Simulation summary

Formula & Space group & Case & Method & Remark & Result \\
\hline
cubic scandia & Ia-3 & $\mathrm{H_{i}}$–$\mathrm{Va_{O}}$ pair & HSE06 & shallow levels aren't counted & max. stable charge state 3 e; lowest charge at which the defect is stable -1 e \\
LaZr$_2$F$_{11}$(100) & Ibam & outermost layer 2 F, subsurface ZrF, from the bulk band edges & HSE06 & - & CBM depth below vacuum 3.22 eV \\
monoclinic zirconium dioxide & - & interstitial La diffusion, +3 charge state & RPA+ on r²SCAN's orbitals & this method missed its lab check & migration energy along the [1 -1 0] direction 2.15 eV \\
CaF2 & Fm-3m & Au migration by the interstitial mechanism, fluorite-type, charge +1 & r2SCAN & - & 3D migration barrier 0.91 eV \\
Li$_5$La$_5$Si$_4$N$_{12}$ & P-4b2 & $\mathrm{Va_{Li}}$ center, 8i site at (0.12, 0.29, 0.14) & r²SCAN with HSE06 band edges & further charges may be stable & zero-phonon transition energy for electron capture by the q = 0 defect 2.98 eV; structural relaxation energy after a defect of charge 0 captures an electron 0.62 eV; mean phonon energy E$_{ph}$ for capture of an electron by the 0 charge state 60 meV; lower bound on the Huang–Rhys factor S for electron capture in charge state 0 10.3; classical ΔE$_b$ for nonradiative electron capture at charge 0 2.22 eV; emission peak energy for radiative electron capture in charge state 0 2.35 eV \\
NbO(AsO$_4$) & P4/n & $\mathrm{Cl_{O}}$ center, Wyckoff 2c, x = 0.25, y = 0.25, z = 0.73 & HSE06 & further charges may be stable & (0/1+) donor level above the valence band 3.81 eV; (0/1+) donor level below the conduction band 1.02 eV \\
GdY$_7$O$_{12}$ & I2$_1$2$_1$2$_1$ & $\mathrm{Va_{Y}}^{×}$ center, Wyckoff position 4a at (0.78, 0, 0.25), Y-rich limit & r2SCAN & - & energy of formation 13.78 eV \\
γ-zinc orthophosphate & - & $\mathrm{Va_{Zn}}^{×}$ center, in the zinc-rich limit, 4e position at fractional coordinates 0.04, 0.14, 0.62 & r2SCAN & - & energy of formation 6.80 eV \\
cesium tetrabromoaluminate (CsAlBr$_4$) & Pnma & (001) facet, outermost layer Br, subsurface Br and CsBr$_2$, from the bulk band edges & r²SCAN+rVV10 & - & IP 7.57 eV \\
monoclinic HfO2 & P21/c & N on O's site next to interstitial Cu & HSE06 & - & (2+/4+) transition level above the valence band 1.12 eV; (2+/4+) transition level below the conduction band 4.56 eV; (1+/2+) double donor level above the valence band 1.60 eV; (1+/2+) double donor level below the conduction band 4.09 eV; (0/1+) donor level above the valence band 2.20 eV; (0/1+) donor level below the conduction band 3.48 eV \\
Ba$_4$Cu$_2$O$_7$(10-1) & P2$_1$/c & outermost layer Ba, subsurface O, O and CuO, from the bulk band edges & HSE06 & - & IP 4.23 eV \\
theta-CuAl2 & I4/mcm & dilute Ti solute & r2SCAN & it replaces Al; with a chemical potential of 0.0 eV for the replaced atom & heat of solution with respect to the pure elemental solute -0.43 eV \\
delafossite silver indium oxide(01-12) & - & outermost layer O, subsurface AgIn, from the bulk band edges & HSE06 & - & IP 6.24 eV \\
SrPdSi(110) & P2$_1$3 & outermost layer Sr, subsurface SrPdSi & r2SCAN & - & scalar surface stress ½ Tr f (positive if tensile) 0.5 N/m \\
double perovskite Ba$_2$ZnMoO$_6$ & - & $\mathrm{Va_{O}}$ center & DD-RSH-CAM & further charges may be stable & (1+/2+) double donor level above the valence band 3.54 eV; (1+/2+) double donor level below the conduction band 0.96 eV \\
SrAlB3O7 & Cmme & (110) surface, ending in half a plane of BO over O & r2SCAN & - & Δz of surface B (positive away from the slab center) -0.13 Å; Δz of surface O (positive away from the slab center) -0.82 Å \\
SrCaAu4 & P6/mmm & (10-10) surface, ending in 2 Au over SrCa & r2SCAN & - & scalar surface stress ½ Tr f (positive if tensile) 1.1 N/m \\
MgBeO$_2$ & Pna2$_1$ & $\mathrm{Mg_{Be}}$ center, defect formation energy minimized over growth conditions & r²SCAN with HSE06 band edges & - & defect formation energy at mid-gap 0.76 eV \\
La2PdPtZn4 & Amm2 & (102) surface, ending in half a plane of La over Zn and PdZn & r2SCAN & - & workfunction 3.46 eV \\
cadmium cyanamide (CdCN$_2$) & R-3m & $\mathrm{Cd_{N}}$ center & r²SCAN with HSE06 band edges & further charges may be stable & (3−/1−) transition level above the valence band 3.58 eV; (3−/1−) transition level below the conduction band 0.05 eV \\
silver diphosphide (AgP$_2$) & P2$_1$/c & (10-1) facet, outermost layer P, subsurface P and Ag & r2SCAN & - & surface energy 0.81 J/m^2 \\
Cd$_2$Br$_3$F & C2/m & - & r²SCAN+rVV10 & - & energy per unit area required to peel a layer from the bulk 8.6 meV/Å²; exfoliation energy E$_{exf}$ 35 meV atom⁻¹; exfoliation energy for a more favorable stacking order 10.4 meV/Å²; monolayer IP 7.48 eV \\
Ba$_4$Sb$_6$O$_{19}$ & I23 & - & r²SCAN with HSE06 band edges & - & p-type Fermi-level pinning energy relative to the valence band maximum 1.02 eV; depth of the n-type pinning level below E$_C$ -1.24 eV \\
CuInSiS$_4$ & I-4 & $\mathrm{Mg_{Cu}}$ center & r²SCAN with HSE06 band edges & - & number of singly occupied orbitals in the +1 charge state 0.00; number of singly occupied orbitals in the 0 charge state 1; number of singly occupied orbitals in the -1 charge state 0.00 \\
devitrite (Na$_2$Ca$_3$Si$_6$O$_{16}$) & - & $\mathrm{H_{i}}$ center, defect formation energy minimized over growth conditions & r²SCAN with HSE06 band edges & - & formation energy E$_f$ of the defect with charge +1 for a Fermi level at the top of the valence band -1.59 eV; formation energy E$_f$ of the defect with charge 0 for a Fermi level at the top of the valence band 3.02 eV; formation energy E$_f$ of the defect with charge -1 for a Fermi level at the top of the valence band 6.00 eV \\
Ca3AlN3 & P21/c & Li on Ca's site, site 4e at 0.35 0.72 0.8 & r²SCAN with HSE06 band edges & further charges may be stable & number of singly occupied orbitals in the 0 charge state 1; number of singly occupied orbitals in the -1 charge state 0.00 \\
neon (Ne) & Fm-3m & vacancy-mediated Ne self-diffusion, path: the easiest & HSE06 on a learned potential's paths & - & diffusion energy barrier 0.06 eV \\
Li$_4$Ba$_3$Bi$_4$(121) & Immm & outermost layer Li, subsurface Bi & r²SCAN+rVV10 & - & surface energy 0.60 J/m^2 \\
LaAg$_3$P$_2$S$_8$ & C2/c & $\mathrm{H_{i}}$ center & r²SCAN with HSE06 band edges & - & (1−/1+) transition level above the valence band 1.75 eV; (1−/1+) transition level below the conduction band 1.29 eV \\
CaCrNiAs$_2$(001) & I-4m2 & outermost layer half a layer of Ca, subsurface As & r2SCAN & - & scalar surface stress ½ Tr f (positive if tensile) 0.1 N/m \\
lanthanum disilicate (La$_2$Si$_2$O$_7$) & P1 & $\mathrm{Al_{Si}}$ center, Wyckoff position 1a (0.58, 0.44, 0.36) & r²SCAN with HSE06 band edges & - & (1−/0) acceptor level above the valence band 1.32 eV; (1−/0) acceptor level below the conduction band 4.84 eV \\
beta-indium monoselenide & P6$_3$/mmc & - & r²SCAN+rVV10 with HSE06 band edges & - & p-type Fermi-level pinning energy relative to the valence band maximum -0.15 eV; depth of the n-type pinning level below E$_C$ -0.87 eV \\